Computed values

We ran HSE06 on r2SCAN geometries on diamond:As (Fd-3m host, 0.781% As occupancy of the C sites, 1.4×10²¹ dopants per cm³) (periodic array of neutral dopants, at the undoped r2SCAN lattice, no spin-orbit coupling) (remark: this method missed its lab check) and found that its Fermi energy referenced to the VBM is 5.375 eV.